DFT results

Calculations on Ta3TiW4 in P4/mmm with r2SCAN meta-GGA yield a ρ(300 K) of 14 μΩ-cm. With r2SCAN+D4, we obtain for Ba2OPo in P4/nmm an average volume per atom of 33 Å³ per atom. Calculations on TiTa2Ge6 in C222 with optPBE-vdW yield a formation enthalpy of -0.2 eV atom⁻¹. Calculations on 1T-TaSe2 in P-3m1 (-1% uniaxial strain along [1-100]) with r2SCAN+rVV10 yield a density of states within about 0.2 eV of the Fermi energy of 0.499 states/eV per atom, an average Fermi velocity of 5.393 10⁵ m/s, an E_strained − E_unstrained of 0.936 meV atom⁻¹ and a uniaxial stress (tension positive) of -1.422 GPa. With HISS, we obtain for FeSi-type CoSi (uniaxially strained by +1.5% along [111]) an E_strained − E_unstrained of 2.043 meV atom⁻¹ and a uniaxial stress (tension positive) of 4.484 GPa. With HISS, we obtain for InGaSSe2 in Cc (under biaxial strain of -1% in the (010) plane) a computed bandgap of 2.5 eV. Calculations on akimotoite (MgSiO3) in R-3 (+4.5% shear strain between [11-20] and [0001]) with r2SCAN meta-GGA yield a lowest zone-center optical phonon frequency (negative if imaginary) of 280.4 cm-1. Calculations on BaSrCa2Pt in P4/mmm with DFT (PBEsol) yield a B0 of 27 GPa. With HSE06 hybrid DFT, we obtain for Sr4N2HCl in R-3m (remark: without LO-TO splitting) a maximum zone-center phonon frequency (no LO-TO splitting) of 774 cm-1. Calculations on Li2MnSnSe4 in I-4 (+3% biaxial strain in the (001) plane) with SevenNet-l3i5 (machine-learned potential) yield a highest Γ-point phonon frequency of the simulation cell of 302.5 cm-1, an E_strained − E_unstrained of 4.325 meV atom⁻¹ and a ⟨σ∥⟩ (tension positive) of 0.861 GPa. Calculations on MgCd4Se5 in R3m with PET-MAD-S 1.6 (machine-learned potential) yield a formation enthalpy of -0.9 eV atom⁻¹. Calculations on LaAgTe in P4/nmm (+1.5% uniaxial strain along [100]) with HISS yield an average volume per atom of 30 Å³ per atom. Calculations on CuCN in R3m (with the lattice vectors of AgCN) with GW (G0W0 from r2SCAN) yield a computed Eg (direct) of 4.881 eV. Calculations on CdZnGe2Bi4 in I-4 (under biaxial strain of -3% in the (001) plane) with MACE-MPA-0 (machine-learned potential) yield an E_strained − E_unstrained of 5.006 meV atom⁻¹ and a ⟨σ∥⟩ (tension positive) of -0.771 GPa. Calculations on RbCdSbBr2Cl4 in C2 with PET-OMat-S+D3(BJ) (machine-learned potential) yield a formation enthalpy of -1.4 eV atom⁻¹. Calculations on FeBi2 in Pnnm with BEEF-vdW yield an average volume per atom of 25 Å³ per atom. With EAM (force field), we obtain for AgAl in P213 a lowest zone-center optical phonon frequency (negative if imaginary) of 38.32 cm-1. With DFT (PBEsol), we obtain for Ca4AsPF2 in Pmm2 (remark: doubtful) an average electronic part of the relative permittivity of 6.717 and a directionally averaged long-wavelength refractive index of 2.592. With DFT (PBEsol), we obtain for CaGa2Se2Te2 in C2 (remark: doubtful) an electron effective mass of 0.27 mₑ. Calculations on MoInOCl4 in C2 with HSE06 hybrid DFT yield a computed bandgap of 1.3 eV. With SOGGA11, we obtain for Sr6Pb2SO in Fm-3m a B0 of 29 GPa. Calculations on PbHg4S5 in Imm2 with HSE06 hybrid DFT yield a computed bandgap of 1.4 eV. With SevenNet-l3i5 (machine-learned potential), we obtain for BaPdZn2Si in I4mm an average volume per atom of 21 Å³ per atom. With DFT (PBEsol), we obtain for Rb2TlCO3F in P21/m an average electronic part of the relative permittivity of 2.988 and a directionally averaged long-wavelength refractive index of 1.728.